First-principles data

[HISS] hafnium aluminum nitride Hf3AlN in Cmcm: electronic DOS in a window of about ±0.4 eV centered on the Fermi energy = 0.359 states/eV per atom
[SG4] CaAu6Zn6 in P6/mmm, neutral Zn vacancy, 39-atom cell, from the pure elements (remark: doubtful: it includes the strain energy of another functional's geometry): ΔEf = 1.06 eV
[mBEEF] stannite ZnCu2GeTe4, platinum at the germanium position, site fraction 1/4 (remark: doubtful: it includes the strain energy of another functional's geometry): ΔE_sub = 0.29 eV
[HSE06] La2PdAs2 in P63/mmc, neutral La interstitial, 30-atom cell: electronic DOS in a window of about ±0.4 eV centered on the Fermi energy = 0.217 states/eV per atom
[PBEsol] intermetallic CaIrSn3 in I4mm: bulk elastic modulus = 78 GPa
[optB88-vdW] ε-Ni3N, tin at the nickel position, site fraction 1/18 (remark: doubtful: it includes the strain energy of another functional's geometry): ΔE_sub = 1.51 eV
[EV93] aluminum oxide Al2O3 in P63/mmc, (10-10) face, d_slab = 10.5 Å: ionization energy = 5.59 eV
[PBEsol] iron cobalt hafnium silicide FeCoHfSi2 in I-4m2, neutral iron vacancy defect, cell size N_atoms = 25: electronic DOS in a window of about ±0.4 eV centered on the Fermi energy = 0.616 states/eV per atom
[PBEsol] trirutile VTa2O6, silicon at the oxygen position (site 1 of 2), site fraction 1/24 (remark: not the ground state; doubtful: the moment doesn't fit the electron count, so bands are partly filled on this k-mesh): net spin magnetic moment per cell = 9.605 μ_B, largest single-site spin moment (m_max) = 1.976 μ_B
[r²SCAN+SOC] intermetallic HfTaAu in P4/nmm, (100) face, d_slab = 10.3 Å: electronic DOS in a window of about ±0.2 eV centered on the Fermi energy = 0.780 states/eV per atom
[PBEsol] intermetallic Co4PtNi in Pmm2, (110) face, d_slab = 4.1 Å: electronic DOS in a window of about ±0.2 eV centered on the Fermi energy = 1.126 states/eV per atom, spin polarisation of the electronic states near the Fermi level = -75.57 %, largest single-site spin moment (m_max) = 1.886 μ_B
[LDA] ZnPb2O2Cl2 in C2/m, sheet, layer count 1: calculated energy band gap = 3.19 eV